Calculated properties

compound & symmetry & case & functional & result \\
\hline
Ti2NbRu6Al3 & P-3m1 & (10-10) surface, 11.1 Å film & r2SCAN meta-GGA & theoretical band-gap energy 0.00 eV \\
tetragonal YLa6S8 & I4/mmm, No. 139 & neutral S vacancy defect (v_S) (6-fold site), 30 atoms per supercell & TM & density of states N(E) averaged over approximately E_F ± 0.4 eV 0.451 states/eV per atom \\
tetragonal InPt3La2Ge4 & P-4m2, No. 115 & neutral Ge vacancy defect (v_Ge) (site 1 of 3), 30 atoms per supercell & GGA-PBEsol & density of states N(E) averaged over approximately E_F ± 0.4 eV 0.385 states/eV per atom \\
triclinic Pt8Sr2Sb5P7 & P1, No. 1 & - & SCAN0 & theoretical band-gap energy 1.42 eV \\
NaH & Fm-3m & - & HSE06@PBE & theoretical band-gap energy 4.87 eV \\
hexagonal Co3ZrSi2 & P6/mmm, No. 191 & - & HSE06 hybrid DFT & density of states N(E) averaged over approximately E_F ± 0.4 eV 0.325 states/eV per atom \\
Ta5W4Cu & P4/mmm & (101) surface, 12.6 Å film & SG4 & WF 3.87 eV \\
tetragonal Nb2ZrN & P4/nmm, No. 129 & (100) surface, 4.9 Å thick & HSE06 hybrid DFT & density of states N(E) averaged over approximately E_F ± 0.2 eV 0.534 states/eV per atom \\